{"compound": "TaTiNb4Si4", "space_group": "P4/m", "system": "-0.5% biaxial strain in the (001) plane", "method": "SOGGA", "density of states N(E) averaged over approximately EF ± 0.2 eV [states/eV per atom]": 0.545, "strain energy [meV atom⁻¹]": 1.082, "mean in-plane stress σ∥ (positive = tensile) [GPa]": -1.988}
{"compound": "VCrO2", "space_group": "R-3m", "system": "keeping the VMoO2 lattice", "method": "AM05", "density of states N(E) averaged over approximately EF ± 0.2 eV [states/eV per atom]": 0.729, "average vF [10⁵ m/s]": 2.742, "spin polarisation of the electronic states near the Fermi level [%]": 19.76, "highest spin moment of any atom [μB]": 2.735}